Calculated properties

* Si: the Si(001) surface with 1 Cl, 1 Ge and 3 H added, structure da547d: PBEsol energy from the start -0.63 eV